formula & symmetry & functional & remark & hole effective mass (harmonic mean over directions) [mₑ] \\
\hline
SrPb$_{2}$O$_{2}$Cl$_{2}$ & #12 & hybrid DFT (HSE06) & doubtful & 2.447 \\